Simulation summary

| Crystal | Symmetry | Case | Theory | Remark | Result |
|---|---|---|---|---|---|
| 4H-SiC | - | Ru substituting for C, polytype 4H, C_k site, neutral charge state, directional average | r2SCAN + T-matrix and Boltzmann transport | this method missed its lab check; rough, as it's largely extrapolated to long waves | phonon thermal conductivity at 300 K and a defect density of 1 × 10²¹ cm⁻³ 47.9 W/mK |
| β-Ga2O3 | C2/m | As substituting for O, threefold-coordinated O site with two tetrahedral Ga neighbors, +1 charge state, free-carrier scattering neglected, defect concentration 1×10²⁰ cm⁻³, directionally averaged | r2SCAN + T-matrix and Boltzmann transport | this method missed its lab check on dopants that give free carriers | phonon thermal conductivity at 300 K with the defect's mass mismatch but unchanged force constants 17.6 W/mK |
| BN | F-43m | As substituting for B, defect charge +1, spin moment 1 μB, 1×10²⁰ defects per cm³, phonon-electron scattering not included | r2SCAN + T-matrix and Boltzmann transport | this method missed its lab check on dopants that give free carriers; the defect's scattering is probably a little low; leaves out scattering by the defect's spin or reorientation | κ_lat at 300 K with the defect modeled as a pure force-constant perturbation 457 W/mK |
| wurtzite AlN | - | vanadium substituting for Al, defects of charge +2 at 1×10²⁰ cm⁻³, no scattering by free electrons or holes, mean over crystal directions | HSE06 (partly with r2SCAN force constants) + T-matrix and Boltzmann transport | the same calculation in r2SCAN missed its lab check on dopants that give free carriers; the defect's scattering is probably a little low | lattice thermal conductivity κL at 300 K for a boundary mean free path of 20 nm 29.7 W/mK; lattice thermal conductivity κL at 300 K for a boundary mean free path of 100 nm 66.9 W/mK; lattice thermal conductivity κL at 300 K for a boundary mean free path of 1000 nm 129 W/mK |
| C | Fd-3m | Zn substitutional, charge state +1, 3 unpaired electrons, free-carrier scattering neglected, defect concentration 1 × 10²⁰ cm⁻³ | r2SCAN + T-matrix and Boltzmann transport | this method missed its lab check on dopants that give free carriers; leaves out scattering by the defect's spin or reorientation | lattice thermal conductivity κL at 300 K for a boundary mean free path of 20 nm 63.5 W/mK; lattice thermal conductivity κL at 300 K for a boundary mean free path of 100 nm 175 W/mK; lattice thermal conductivity κL at 300 K for a boundary mean free path of 1000 nm 339 W/mK |
| alpha-Al2O3 | R-3c | Cr on Al's site, neutral, 3 unpaired electrons, averaged over directions | r2SCAN + T-matrix and Boltzmann transport | this method missed its lab check; leaves out scattering by the defect's spin or reorientation | phonon thermal conductivity at 300 K and a defect density of 1 × 10¹⁷ cm⁻³ 39.5 W/mK; lattice component of the thermal conductivity at 300 K with 1 × 10¹⁸ defects per cm³ 39.5 W/mK; lattice thermal conductivity κl (300 K, 1e19 defects/cm³) 39.3 W/mK; κL at 300 K with 1 × 10²⁰ defects/cm³ 37.2 W/mK; phonon thermal conductivity at 300 K and a defect density of 1 × 10²¹ cm⁻³ 27.7 W/mK |
| zinc-blende Ge0.5Si0.5 | - | Ni substituting for Si, ordered host, 1×10²⁰ defects per cm³ in charge state 0 | PBEsol (partly with r2SCAN force constants) + T-matrix and Boltzmann transport | the same calculation in r2SCAN missed its lab check; rough, as its electronic state depends on the k-points; the real, disordered material conducts heat much less well; the force constants are rough; sensitive to a small gap between the defect's levels | lattice thermal conductivity κL at 300 K for a boundary mean free path of 20 nm 6.46 W/mK; lattice thermal conductivity κL at 300 K for a boundary mean free path of 100 nm 11.6 W/mK; lattice thermal conductivity κL at 300 K for a boundary mean free path of 1000 nm 15.9 W/mK |
| rock-salt MgO | - | C substituting for O, charge q = 0, 2S = 2 | PBEsol (partly with r2SCAN force constants) + T-matrix and Boltzmann transport | the same calculation in r2SCAN missed its lab check; leaves out scattering by the defect's spin or reorientation; the change in the bonds probably reaches beyond the atoms calculated | phonon thermal conductivity at 300 K and a defect density of 1 × 10¹⁷ cm⁻³ 54.2 W/mK; lattice component of the thermal conductivity at 300 K with 1 × 10¹⁸ defects per cm³ 54.1 W/mK; lattice thermal conductivity κl (300 K, 1e19 defects/cm³) 52.8 W/mK; κL at 300 K with 1 × 10²⁰ defects/cm³ 44.2 W/mK; phonon thermal conductivity at 300 K and a defect density of 1 × 10²¹ cm⁻³ 23.3 W/mK |